Calculated properties

1. ordered Hf₀.₅Zr₀.₅O₂ (Pc), (N_O + V_O) complex, polar orthorhombic phase, Hf and Zr in alternate (001) planes, charge 0, spin 1/2, on the O site with 1 Hf and 2 Zr at a mean 2.11 Å and the O site with 2 Hf and 2 Zr at a mean 2.19 Å, about C1 symmetry, nucleus: Zr with 6 O at 2.10 to 2.22 Å, with the most spin: HSE06 (remark: the isotropic part is numerically unsure by about 3 MHz; the isotropic part lacks core polarization) zirconium-91 principal hyperfine coupling (smallest in magnitude) -124 MHz, ⁹¹Zr principal hyperfine coupling constant of intermediate magnitude -128 MHz, ⁹¹Zr principal hyperfine coupling constant of largest magnitude -175 MHz
2. monoclinic zirconium oxide, (V_O + V_O) complex, charge -1, spin 1/2, on the O site with 4 Zr at a mean 2.21 Å and the O site with 4 Zr at a mean 2.21 Å, about Ci symmetry, nucleus: Zr with 6 O at 2.05 to 2.29 Å, 3.36 Å from the atom with the most spin, mean of 2 alike: HSE06 (remark: hardly checked against measurements for such a metal; much of the isotropic part may be the PAW potential's error; the isotropic part is numerically unsure by about 3 MHz; the orbital term is left out, and may be large; the isotropic part lacks core polarization) zirconium-91 principal hyperfine coupling (smallest in magnitude) 9.57 MHz, ⁹¹Zr principal hyperfine coupling constant of intermediate magnitude 17.4 MHz, ⁹¹Zr principal hyperfine coupling constant of largest magnitude 21.1 MHz